Relaxed structures from a DFT study of the gas-phase ligand exchange TiF4 + In(CH3)3 → Ti(CH3)F3 + In(CH3)2F

They can include metastable forms and fragments. Learned potentials proposed many of the starting structures.

The products' complex (3 C, 4 F, 9 H, 1 In and 1 Ti atoms, singlet), relaxed in ωB97X-D3(BJ):
18
pbc="F F F"
Ti 1.081 -1.599 -0.088
F 0.874 0.113 0.899
F -0.809 -1.264 -0.273
F 2.028 -2.279 1.229
F 0.895 -3.032 -1.111
In -1.174 0.744 0.578
C -2.104 0.279 2.411
H -2.633 -0.68 2.309
H -1.328 0.171 3.183
H -2.821 1.05 2.727
C -0.967 1.938 -1.15
H 0.071 2.297 -1.208
H -1.645 2.802 -1.153
H -1.173 1.32 -2.036
C 2.285 -0.602 -1.402
H 2.913 0.118 -0.856
H 2.897 -1.315 -1.971
H 1.61 -0.063 -2.089
